Simulation summary

* MgMn₆Ge₆ [Cmmm], gap: HSE06, wavelength: 365, period: 100, width: 30, height: 150: r2SCAN, with independent particles film n at 365 nm 2.84, imaginary refractive index k of the film at 365 nm 2.57
* half-Heusler MgPdSb [F-43m], gap: HSE06, wavelength: 365, period: 100, width: 30, height: 150: PBEsol, with independent particles film n at 365 nm 2.87, imaginary refractive index k of the film at 365 nm 2.97
* In [I4/mmm], gap: HSE06, wavelength: 365, period: 100, width: 30, height: 150: PBEsol, with independent particles film n at 365 nm 0.41, imaginary refractive index k of the film at 365 nm 3.78
* Zr₂Co₂In [P4/mbm], gap: HSE06, wavelength: 365, period: 100, width: 30, height: 150: r2SCAN, with independent particles film n at 365 nm 2.64, imaginary refractive index k of the film at 365 nm 3.22
* FeTa₃S₆ [P6₃22], gap: HSE06, wavelength: 365, period: 100, width: 30, height: 150: r2SCAN, with independent particles film n at 365 nm 3.35, imaginary refractive index k of the film at 365 nm 1.51
* MnAl2Si [P42/mnm], gap: own, wavelength: 365, period: 100, width: 30, height: 150: r2SCAN with the gap of VASP's r2SCAN, with independent particles film n at 365 nm 3.95, imaginary refractive index k of the film at 365 nm 2.27
* La7Ni3 [P63mc], gap: HSE06, wavelength: 365, period: 100, width: 30, height: 150: PBEsol, with independent particles film n at 365 nm 1.89, imaginary refractive index k of the film at 365 nm 3.07
* PaPb₃ [Pm-3m], gap: HSE06, wavelength: 365, period: 100, width: 30, height: 150: PBEsol, with independent particles film n at 365 nm 2.23, imaginary refractive index k of the film at 365 nm 3.51
* Na₂CuFeO₄ [P2/m], gap: HSE06, wavelength: 365, period: 100, width: 30, height: 150: r2SCAN+U, with independent particles film n at 365 nm 2.26, imaginary refractive index k of the film at 365 nm 1.04
* VPd6Al [P4/mmm], gap: HSE06, wavelength: 365, period: 100, width: 30, height: 150: PBEsol, with independent particles film n at 365 nm 1.73, imaginary refractive index k of the film at 365 nm 3.39
* Y₂AlGe₃ [Pnma], gap: HSE06, wavelength: 365, period: 100, width: 30, height: 150: PBEsol, with independent particles film n at 365 nm 2.86, imaginary refractive index k of the film at 365 nm 3.18
* ZnAl₂ [P-3m1], gap: HSE06, wavelength: 365, period: 100, width: 30, height: 300: r2SCAN+D4, with independent particles film n at 365 nm 0.69, imaginary refractive index k of the film at 365 nm 4.57
* La₆Ir₃Sn [I4/mcm], gap: HSE06, wavelength: 365, period: 100, width: 30, height: 150: r2SCAN, with independent particles film n at 365 nm 2.42, imaginary refractive index k of the film at 365 nm 2.54
* Y₃IrGa₃ [Cmcm], gap: HSE06, wavelength: 365, period: 100, width: 30, height: 150: r2SCAN, with independent particles film n at 365 nm 2.23, imaginary refractive index k of the film at 365 nm 1.80
* TiGaSi [Cmcm], gap: HSE06, wavelength: 365, period: 100, width: 30, height: 150: PBEsol, with independent particles film n at 365 nm 3.33, imaginary refractive index k of the film at 365 nm 2.88
* ScZrRu₂ [Fm-3m], gap: HSE06, wavelength: 365, period: 100, width: 30, height: 200: r2SCAN, with independent particles film n at 365 nm 3.84, imaginary refractive index k of the film at 365 nm 2.55